Calculated properties

TiWSi4 [F222] | MS2 | DOS near E_F (about ±0.2 eV): 0.289 states/eV per atom
ordered In0.5Ga0.5Sb [P3m1], -1% uniaxial strain along [1-100] | PET-MAD-S 1.6+D3(BJ) (machine-learned potential) | ΔE vs. the undeformed cell: 0.640 meV atom⁻¹ | uniaxial tensile stress (negative in compression): -0.658 GPa
ReS8Ta2W [Pmm2], -1% biaxial strain in the (010) plane | PBE+D3(BJ) | average volume per atom: 17.5 A^3/atom
tetragonal FLaO | SevenNet-0 (machine-learned potential) | total-energy difference E − E_R-3m: -1.60 meV atom⁻¹
O6PbSrZr2 [Fm-3m] | LDA (remark: without LO-TO splitting) | highest-frequency Γ mode without LO–TO splitting: 867 cm⁻¹
PbHCl [P63/mmc] | RPBE | E_f: -0.30 eV/atom
Ga2InO6Sc [R3], -1.5% biaxial strain in the (0001) plane | LDA (remark: doubtful) | directionally averaged hole effective mass (harmonic mean): 2.078 m0 | ΔE vs. the undeformed cell: 6.603 meV atom⁻¹
Co2RuSi6 [P-3m1] | PET-OMat-S (machine-learned potential) | shear modulus (VRH average): 52.87 GPa | VRH Young's modulus: 142.2 GPa | C11: 211.7 GPa | C12: 103.4 GPa | C13: 131.5 GPa | C33: 228.3 GPa
LaO6Sc2Y [Cm], +2% biaxial strain in the (001) plane, other dimensions held | vdW-DF-cx | directionally averaged hole effective mass (harmonic mean): 2.391 m0
BGaAlSb3 [P3m1] | PBEsol | average volume per atom: 25.2 A^3/atom
ordered Cd0.1Zn0.9 [Amm2], +1.5% biaxial strain in the (001) plane | SevenNet-0 (machine-learned potential) | average volume per atom: 16.1 A^3/atom
Cs2GeBrI5 [I4mm] | PET-OMAD-S (machine-learned potential) | shear modulus (VRH average): 4.51 GPa | VRH Young's modulus: 11.89 GPa | C11: 19.19 GPa | C12: 6.65 GPa | C13: 8.53 GPa | C33: 13.43 GPa
pyrite-type RuSe2 | r²SCAN+rVV10 | calculated band gap: 0.31 eV [expt.: optical gap = 1.0 eV (298 K)]
Ca2HfO6Sn [I4mm], at 6 GPa | PBEsol | average volume per atom: 12.9 A^3/atom
HfSSe [C2/m], +2.4% shear strain between [010] and [100] | optB86b-vdW | calculated lowest direct bandgap: 0.369 eV
GeSb2Se2Te2 [Imm2] | PBEsol | E_f: -0.08 eV/atom